1. orthorhombic lutetium oxide chloride (Pmmn, No. 59): HSE06+D3 calculated E_gap 6.68 eV
2. orthorhombic Na(HF)2F·H2O (C2221, No. 20): r2SCAN+rVV10 calculated direct band gap 6.58 eV
3. orthorhombic rubidium sodium ruthenium oxide RbNaRuO3 (Cmcm, No. 63): r²SCAN E_form -1.38 eV/atom
4. hexagonal lithium copper nitride Li5CuN2 (P6/mmm, No. 191): PBE magnetization M 0.00 μB/atom
5. RbAgTiF7 (P21): r2SCAN+U magnetization M 0.00 μB/atom
6. CsRb3Se2 (P-4m2): r²SCAN volume per atom 45.2 Å³/atom
7. MgCd (Pmma): r2SCANh calculated E_gap 0.00 eV
8. tetragonal barium platinum carbide BaPtC2 (P4/nmm, No. 129): r2SCAN+rVV10 volume per atom 22.1 Å³/atom
9. orthorhombic barium lutetium gold selenide BaLuAuSe3 (Cmcm, No. 63): rev-vdW-DF2 volume per atom 25.9 Å³/atom
10. orthorhombic MnBrCl (Pnma, No. 62): r2SCAN+U crystal density 3.76 g/cm3, energy relative to competing phases 15 meV/atom
11. orthorhombic MoO2(OH)2 (Fmm2, No. 42): r²SCAN E_form -1.58 eV/atom; vs experiment: MoO2(OH)2 (white, P-1): formation enthalpy = -1.591 eV/atom (298 K)
12. rhombohedral iron tribromide (R-3, No. 148): PBE magnetization M 0.00 μB/atom